Calculated properties

MoW₆Al [P4/mmm] was studied in DFT (r2SCAN), where its N(E) within ~0.2 eV of EF equals 0.540 states/eV per atom.